Relaxed structures from a DFT study of the aqueous cleavage of the Si-H bond of Si-H at a corner of a ten-atom cage cut from silicon and capped with H, as on a (111) face (a cluster model of silicon) by OH⁻ with N(CH3)4⁺; 3 further explicit waters, its parts already together

They can include metastable forms and fragments. Learned potentials proposed many of the starting structures.

The reactants' complex (4 C, 35 H, 1 N, 4 O and 10 Si atoms, singlet), relaxed in B3LYP-D4 in a continuum of water:
54
pbc="F F F"
Si -1.99 -0.822 4.843
Si -1.175 -2.891 4.09
Si -2.261 -3.517 2.104
Si -1.926 -1.873 0.46
Si -2.849 0.121 1.283
Si -1.665 0.813 3.188
Si 0.634 1.008 2.754
Si 1.486 -1.052 2.02
H 2.95 -0.929 1.762
Si 1.124 -2.682 3.669
Si 0.375 -1.666 0.05
O 3.218 1.328 -0.641
C -1.547 1.185 -2.762
N -0.643 2.361 -2.546
C -1.263 3.585 -3.148
C 0.681 2.098 -3.198
C -0.44 2.575 -1.077
O 3.377 -0.592 -2.418
O 1.347 -1.45 -3.827
O 4.179 -2.451 -0.772
H -1.281 -0.434 6.094
H -3.442 -0.932 5.158
H -1.404 -3.93 5.137
H -1.725 -4.827 1.639
H -3.719 -3.686 2.359
H -2.629 -2.271 -0.795
H -2.857 1.181 0.243
H -4.264 -0.136 1.675
H -2.2 2.121 3.667
H 1.329 1.428 4.004
H 0.878 2.055 1.725
H 1.834 -2.3 4.922
H 1.677 -3.988 3.213
H 0.611 -0.636 -0.993
H 0.894 -2.967 -0.452
H 2.279 1.427 -0.432
H -1.688 1.048 -3.841
H -2.506 1.388 -2.271
H -1.076 0.299 -2.323
H -2.232 3.757 -2.666
H -1.395 3.415 -4.224
H -0.593 4.436 -2.976
H 1.326 2.97 -3.038
H 0.515 1.934 -4.269
H 1.124 1.209 -2.739
H -1.409 2.803 -0.619
H 0.257 3.41 -0.939
H -0.028 1.657 -0.645
H 4.094 -0.359 -3.025
H 3.255 0.593 -1.34
H 2.13 -1.101 -3.277
H 0.579 -0.966 -3.492
H 3.88 -1.72 -1.415
H 4.173 -2.029 0.099

The products' complex (4 C, 35 H, 1 N, 4 O and 10 Si atoms, singlet), relaxed in B3LYP-D4 in a continuum of water:
54
pbc="F F F"
Si -1.742 -4.808 -0.241
Si -1.864 -2.827 -1.49
Si -3.728 -1.592 -0.778
Si -3.504 -1.069 1.498
Si -3.372 -3.065 2.724
Si -1.49 -4.281 2.031
Si 0.438 -2.974 2.345
Si 0.394 -0.953 1.115
H -2.417 1.271 -3.2
Si 0.092 -1.573 -1.146
Si -1.548 0.189 1.827
O 1.742 -0.079 1.329
C 0.55 4.444 -2.334
N 1.236 3.274 -1.697
C 2.472 3.739 -0.989
C 0.311 2.628 -0.709
C 1.61 2.278 -2.754
O 3.613 0.034 -0.546
O 1.682 2.289 2.518
O 3.55 -0.979 3.067
H -2.976 -5.62 -0.441
H -0.586 -5.626 -0.706
H -2.014 -3.161 -2.938
H -4.975 -2.377 -1.001
H -3.84 -0.338 -1.576
H -4.697 -0.29 1.946
H -3.272 -2.758 4.179
H -4.608 -3.873 2.521
H -1.393 -5.542 2.826
H 0.57 -2.694 3.806
H 1.628 -3.789 1.96
H 0.041 -0.375 -2.029
H 1.256 -2.39 -1.603
H -1.441 0.515 3.281
H -1.707 1.488 1.112
H -1.723 1.482 -3.432
H -0.351 4.083 -2.843
H 0.284 5.162 -1.549
H 1.238 4.902 -3.054
H 2.958 2.87 -0.531
H 3.138 4.208 -1.722
H 2.18 4.462 -0.218
H -0.579 2.276 -1.24
H 0.835 1.788 -0.241
H 0.037 3.371 0.049
H 0.695 1.948 -3.259
H 2.106 1.43 -2.27
H 2.287 2.766 -3.465
H 2.893 -0.021 0.148
H 3.67 -0.861 -0.91
H 1.694 1.391 2.074
H 1.885 2.105 3.446
H 3.872 -1.817 2.705
H 2.87 -0.662 2.405

An intermediate (4 C, 35 H, 1 N, 4 O and 10 Si atoms, singlet), relaxed in B3LYP-D4 in a continuum of water:
54
pbc="F F F"
Si -0.039 1.659 -4.131
Si -1.493 1.909 -2.312
Si -3.504 0.788 -2.766
Si -3.023 -1.496 -2.972
Si -1.739 -1.675 -4.923
Si 0.322 -0.618 -4.542
Si 1.454 -1.586 -2.723
Si 0.884 -0.756 -0.61
H 0.83 -1.799 0.451
Si -0.505 1.104 -0.336
Si -1.598 -2.052 -1.172
O 2.411 0.025 -0.127
C -1.136 -1.544 3.122
N -0.196 -0.845 4.057
C -0.547 -1.194 5.472
C -0.31 0.637 3.866
C 1.211 -1.277 3.768
O 2.708 4.054 0.479
O 3.149 2.246 -1.532
O 2.772 1.696 2.087
H -0.609 2.322 -5.339
H 1.261 2.337 -3.846
H -1.764 3.367 -2.118
H -4.141 1.367 -3.985
H -4.445 1.038 -1.634
H -4.309 -2.238 -3.18
H -1.477 -3.105 -5.262
H -2.398 -1.069 -6.118
H 1.188 -0.754 -5.754
H 1.235 -3.061 -2.771
H 2.917 -1.397 -2.998
H 0.211 2.27 0.274
H -1.599 0.775 0.621
H -2.555 -2.034 0.004
H -1.422 -3.547 -1.361
H 3.18 -0.568 -0.111
H -1.04 -2.626 3.276
H -0.865 -1.282 2.094
H -2.158 -1.215 3.344
H -0.461 -2.28 5.594
H -1.575 -0.867 5.666
H 0.152 -0.678 6.141
H -1.346 0.936 4.066
H -0.036 0.877 2.834
H 0.374 1.133 4.565
H 1.447 -1.019 2.73
H 1.884 -0.752 4.456
H 1.279 -2.361 3.918
H 1.782 4.338 0.441
H 2.825 3.473 -0.314
H 2.572 2.304 -2.309
H 2.878 1.412 -1.068
H 2.754 2.568 1.639
H 2.61 1.062 1.353

An intermediate (4 C, 35 H, 1 N, 4 O and 10 Si atoms, singlet), relaxed in B3LYP-D4 in a continuum of water:
54
pbc="F F F"
Si 1.304 1.272 -2.953
Si 1.097 3.146 -1.556
Si -0.477 4.634 -2.458
Si -2.562 3.567 -2.617
Si -2.331 1.74 -4.073
Si -0.779 0.22 -3.185
Si -1.585 -0.479 -1.095
Si -1.702 1.326 0.417
H -0.865 -0.684 3.013
Si 0.352 2.472 0.565
Si -3.255 2.839 -0.491
O 1.145 0.393 4.067
C 2.257 -2.94 2.436
N 2.457 -2.547 1.003
C 1.614 -3.419 0.123
C 2.056 -1.114 0.823
C 3.9 -2.712 0.634
O -4.214 -1.2 1.83
O -2.239 0.832 1.91
O -1.922 -2.824 2.259
H 1.809 1.692 -4.29
H 2.292 0.318 -2.374
H 2.418 3.828 -1.433
H -0.582 5.838 -1.586
H -0.043 5.087 -3.81
H -3.57 4.52 -3.168
H -3.645 1.061 -4.255
H -1.88 2.224 -5.408
H -0.649 -0.953 -4.099
H -2.958 -1.029 -1.287
H -0.741 -1.582 -0.565
H 1.4 1.643 1.216
H 0.16 3.682 1.417
H -3.409 4.023 0.403
H -4.592 2.19 -0.607
H 1.698 0.651 3.314
H 2.875 -2.289 3.065
H 1.197 -2.813 2.686
H 2.558 -3.988 2.555
H 0.564 -3.285 0.405
H 1.922 -4.461 0.269
H 1.768 -3.114 -0.919
H 1.009 -1.006 1.126
H 2.698 -0.492 1.456
H 2.179 -0.843 -0.232
H 4.176 -3.765 0.767
H 4.027 -2.412 -0.413
H 4.502 -2.072 1.291
H -3.53 -1.896 1.942
H -3.675 -0.382 1.852
H 0.344 -0.029 3.642
H -1.602 0.154 2.428
H -1.513 -3.035 1.406
H -1.457 -1.986 2.558
